DFT results

Task: estimate the optB88-vdW on rev-vdW-DF2 geometries result for an ordered monolayer of the phosphonic acid C18H39O3P (R-PO(OH)2 → RPO3H* + ½ H2, R = octadecyl) on bare Al(111) substrate (4.15 × 10¹⁴ molecules/cm², 2 per cell) (remark: not checked against measurements; noisy by about 0.05 eV).
Answer: work function of the uncoated surface 4.21 eV

Q: What does BEEF-vdW on rev-vdW-DF2 geometries give for an ordered monolayer of the phosphonic acid C4H11O3P (R-PO(OH)2 → RPO3H* + ½ H2, R = butyl) on bare Cu(110) substrate (3.19 × 10¹⁴ molecules/cm², 2 per cell) (remark: not checked against measurements)?
A: The work function of the uncoated surface is 4.66 eV.